Computed values

HSE06 hybrid DFT run on TaMoN (space group P4/nmm), Sn_Ta, site fraction 1/8 finished: electronic density of states near the Fermi level (within about 0.4 eV) = 0.230 states/eV per atom
WC run on β-dimagnesium silicide, Mg_Si^0, calculated in a cell of 48 atoms finished: maximum local spin moment = 0.000 μ_B
HSE03 run on ZrMoSe4 (space group Cm), freestanding sheet, 2-layer-thick film (remark: doubtful) finished: IP = 6.14 eV
PET-OMat-S (machine-learned potential) run on HfAuAl (space group P63/mmc), V_Hf^0, 36-atom supercell, elemental reference states (remark: doubtful: the cell's symmetry or starting geometry may have kept it from a lower structure) finished: defect formation enthalpy ΔHf = 1.16 eV
PET-OMat-S (machine-learned potential) run on La3Co2Si2N3 (space group I4/mmm), (100) facet, d_slab = 7.5 Å finished: specific surface energy = 1.43 J m-2
MS1 run on silver indium disulfide (space group Pna21) (remark: doubtful: it includes the strain energy of another functional's geometry) finished: formation energy = -0.42 eV atom⁻¹
r2SCAN meta-GGA run on Mn8InCo15Si8 (space group F-43m) finished: electronic density of states near the Fermi level (within about 0.4 eV) = 0.286 states/eV per atom, spin polarization near the Fermi level = 47.53 %, maximum local spin moment = 3.340 μ_B
LAK run on ordered Ga0.375Al0.625P0.5As0.5 (space group R3m), Al_Ga^0 (next to 1 As and 3 P), calculated in a cell of 48 atoms finished: calculated widest gap in the density of states around EF = 1.737 eV, calculated occupied-unoccupied gap = 1.737 eV
DFT (PBEsol) run on LiCO2 (space group P21/c), B_C, site fraction 1/8 finished: calculated widest gap in the density of states around EF = 1.644 eV, calculated occupied-unoccupied gap = 0.652 eV
r2SCAN meta-GGA run on Sc4Hf3TaN8 (space group R-3m) finished: electronic density of states near the Fermi level (within about 0.4 eV) = 0.243 states/eV per atom
DFT (PBEsol) run on BaSn2O3 (space group Pca21) finished: formation energy = -1.85 eV atom⁻¹
r2SCAN meta-GGA run on AgCd (space group Pm-3m), (110) surface, 7.0 Å film finished: mean distance to the closest neighbouring atom = 2.898 Å, separation of the film's two opposite outermost atomic planes = 5.066 Å, shortest nearest-neighbor distance = 2.891 Å
r2SCAN+D3(BJ) run on ZrSnPtS6 (space group P3m1), As_S (site 2 of 6), site fraction 1/24 finished: unit-cell edge length a = 3.643 Å, c lattice constant = 16.44 Å, average bond length at the dopant site (3 nearest neighbors) = 2.655 Å, ΔV_atom/V_atom = -1.752 %
r2SCAN meta-GGA run on MgYSc (space group P4/nmm), (100) facet, d_slab = 8.4 Å finished: electron work function = 3.17 eV
DFT (PBEsol) run on LaSe2 (space group P21/c) finished: volume = 25.0 Å^3/atom
HSE06 hybrid DFT run on MgZn6S7 (space group R3m) finished: calculated widest gap in the density of states around EF = 3.458 eV, calculated occupied-unoccupied gap = 3.458 eV
r2SCAN meta-GGA run on fluorite-type PtIn2, (311) facet, d_slab = 3.8 Å finished: electron work function = 3.90 eV
HSE06 hybrid DFT run on moganite (SiO2) (space group C2/c), Zn substituting for Si (site 2 of 2), 1 in 18 finished: calculated widest gap in the density of states around EF = 4.857 eV, calculated occupied-unoccupied gap = 1.656 eV, total spin magnetic moment of the cell = 2 μ_B, maximum local spin moment = 0.686 μ_B [observed: undoped SiO2 (quartz, P3121): band gap 9.0 eV (approximate)]
HSE06 hybrid DFT run on La3AgAl3Ge2 (space group P31m), neutral Al vacancy, 27-atom cell finished: electronic density of states near the Fermi level (within about 0.4 eV) = 0.366 states/eV per atom
r2SCAN meta-GGA run on rock-salt hafnium(IV) carbide (space group Fm-3m), Re_Hf, site fraction 1/16 finished: substitutional energy = 3.51 eV
r2SCAN+rVV10 run on ScPd2Pb (space group Fm-3m), (110) facet, d_slab = 4.7 Å (remark: doubtful: it includes the strain energy of another functional's geometry) finished: specific surface energy = 1.17 J m-2
HSE06 hybrid DFT run on GaAl5Sb6 (space group Pmm2), Al_Ga^0, 48-atom supercell, elemental reference states (remark: doubtful: it includes the strain energy of another functional's geometry) finished: defect formation enthalpy ΔHf = -0.09 eV
HSE06 hybrid DFT run on ordered In0.2Al0.8P0.6Sb0.4 (space group R3m), (11-20) facet, d_slab = 4.1 Å finished: IP = 5.95 eV
DFT-LDA run on YIr2GaSi (space group P4/nmm), (100) surface, 10.2 Å film (remark: doubtful: it includes the strain energy of another functional's geometry) finished: specific surface energy = 1.96 J m-2